Simulation summary

clean TiN(100) surface, reaction RuCp2 → C10H9Ru* + H* (by C-H scission, with the H going to the surface's N; RuCp2 = bis(cyclopentadienyl)ruthenium) at a full inhibitor layer of ethanol (bound by EtOH → C2H5O* + ½ H2; 6.7 per nm²), less one molecule per cell,, at a gas pressure of 10 Pa, in a 1.78 nm² simulation cell | transition-state theory on r2SCAN+rVV10 (remark: not checked against measurements; a lower path may exist; its electronic state is in doubt; with estimated vibrations) | Arrhenius activation energy E$_{a}$ with the adsorbed state as initial state, T = 250 °C 2.24 eV | log10(A / s⁻¹) for the reaction from the adsorbed state at 250 °C 12.8 | log10 of the rate constant from the adsorbed state in s⁻¹ at 250 °C -8.8 | log10 of the forward rate per site in s⁻¹ at 250 °C, ignoring the reverse reaction -14.7
a-Si$_{3}$N$_{4}$ with 4.3 NH$_{2}$/nm² and 4.3 NH/nm², reaction N-H* + TiBr4 → N-TiBr3* + HBr, at a gas pressure of 10 Pa, in a 1.16 nm² simulation cell | transition-state theory on ωB97M-V//r2SCAN+rVV10 (remark: r2SCAN+rVV10 missed its lab check on sticking probabilities; includes a surface proton's move; its edge-sharing tetrahedra may be unusually reactive; one patch of a glass that a learned potential made; the saddle may be that of another motion; the slab has a lower form) | Arrhenius activation energy E$_{a}$ with the adsorbed state as initial state, T = 250 °C 1.36 eV | log10 of the rate constant from the adsorbed state in s⁻¹ at 250 °C -0.1
amorphous SiO2 with 4.1 OH per nm², reaction OH* + toluidine → C7H8N* + H2O (toluidine = p-toluidine), 1.45 nm² cell, gas at 10 Pa | transition-state theory on optB88-vdW//r2SCAN+rVV10 (remark: r2SCAN+rVV10 missed its lab check on sticking probabilities; one patch of a glass that a learned potential made; the slab has a lower form) | Arrhenius activation energy E$_{a}$ with the adsorbed state as initial state, T = 250 °C 1.68 eV | log10 of the rate constant from the adsorbed state in s⁻¹ at 250 °C -4.0 | log10(k_−1/s⁻¹) for the reverse step at 250 °C 2.1 | log10 of the reaction probability at 250 °C -10.3
clean Ru(0001) surface, reaction Hf(NEtMe)4 → C12H31HfN4* + H* (by C-H scission; Hf(NEtMe)4 = tetrakis(ethylmethylamido)hafnium) at a full inhibitor layer of pyridine (bound by pyridine → pyridine*; 2.5 per nm²), at a gas pressure of 10 Pa, in a 1.57 nm² simulation cell | transition-state theory on optB88-vdW//r2SCAN+rVV10 (remark: not checked against measurements; the inhibitors move aside, over an unknown barrier; with estimated vibrations) | Arrhenius activation energy E$_{a}$ with the adsorbed state as initial state, T = 250 °C 0.27 eV | log10 of the rate constant from the adsorbed state in s⁻¹ at 250 °C 7.1 | log10(k_−1/s⁻¹) for the reverse step at 250 °C 8.7 | log10 of the reaction probability at 250 °C -7.2
amorphous Al$_{2}$O$_{3}$ with 7.2 OH/nm², reaction [C6H6N]* + MoCl5 → Cl* + [C6H6N]MoCl4 at a full inhibitor layer of aniline (bound by aniline + OH* → C6H6N* + H2O; 4.5 per nm²), less one molecule per cell,, at a gas pressure of 10 Pa, in a 1.11 nm² simulation cell | transition-state theory on HSE06-D3(BJ)//r2SCAN+rVV10 (remark: not checked against measurements; from a constrained structure, not a true saddle; one patch of a glass that a learned potential made; the slab has a lower form; with estimated vibrations) | Arrhenius activation energy E$_{a}$ with the adsorbed state as initial state, T = 400 °C 0.02 eV | log10 of the rate constant from the adsorbed state in s⁻¹ at 400 °C 10.2 | log10 of the reaction probability at 400 °C -1.9